Ti5Bi (space group P-62m) by r2SCAN+rVV10 => largest local moment 0.53 Bohr magnetons, saturation magnetization 0.01 T, Fermi-level spin polarization magnitude 14 %, energy of the lowest non-ferromagnetic order relative to the ferromagnetic state -15 meV per magnetic atom
ErMn3Fe3Sn6 (space group P6mm) by DFT-r2SCAN (remark: 4f moments left out) => largest local moment 3.54 Bohr magnetons, saturation magnetization 0.00 T, Fermi-level spin polarization magnitude 0.00 %, energy of the lowest non-ferromagnetic order relative to the ferromagnetic state -23 meV per magnetic atom
Sr3CaAu (space group Cm) by DFT-r2SCAN (remark: the magnetic order is undecided) => largest local moment 0.04 Bohr magnetons, saturation magnetization 0.01 T, Fermi-level spin polarization magnitude 2 %
BiMnO(AsO4) (space group P-1) by r2SCAN+U => largest local moment 4.22 Bohr magnetons, saturation magnetization 0.00 T, energy of the lowest non-ferromagnetic order relative to the ferromagnetic state -4 meV per magnetic atom